Within DFT (r2SCAN), cubic O3TaTl [Pm-3m] is found to have a density of 10.88 g/cm³, an energy above competing phases of 98 meV/atom and a cohesive energy of 6.09 eV/atom.